First-principles data

Sr$_{2}$CaB$_{2}$O$_{6}$ [C2/m, No. 12] was studied in HSE06 hybrid DFT, where its calculated electronic band gap equals 5.60 eV. Within B3PW91, SnSi$_{5}$ [Imm2, No. 44] is found to have a calculated electronic band gap of 1.34 eV. Within HISS+SOC, ordered PbSe$_{0.8}$Te$_{0.2}$ [R$\bar{3}$m, No. 166] (+2% equibiaxial strain in (0001), other strain components zero) is found to have a calculated electronic band gap of 0.28 eV. IrRh [P-6m2] was studied in PBEsol+DMFT, where its calculated electronic band gap equals 0.00 eV. Within HSE06 hybrid DFT, Rh$_{2}$PtCu$_{3}$ [Amm2, No. 38] (+4.5% [100]/[010] shear strain) is found to have a calculated electronic band gap of 0.00 eV. ordered Cs$_{0.25}$K$_{0.75}$Cl [Cmmm, No. 65] (+4.5% equibiaxial strain in (010), other strain components zero) was studied in r²SCAN+D4, where its calculated electronic band gap equals 5.35 eV. Cu$_{3}$AlGa$_{2}$O$_{6}$ [C2/m, No. 12] was studied in HISS, where its calculated electronic band gap equals 3.84 eV. Measurements on unstrained NiSi (Pnma) find a band gap of 0 eV (metallic, no gap). Within HSE06 hybrid DFT, MnP-type nickel monosilicide [Pnma, No. 62] ([100] axis strained uniaxially by +2%) is found to have a calculated electronic band gap of 0.00 eV.